First-principles data

Q: What does DFT-HSE06 give for Au$_4$HfScSi$_2$ [Amm2, orthorhombic] (-0.8% biaxial strain parallel to (001))?
A: The density of states within about 0.2 eV of the Fermi level is 0.214 states/eV per atom, the energy relative to the unstrained cell is 1.797 meV/atom and the mean in-plane stress, positive in tension is -2.107 GPa.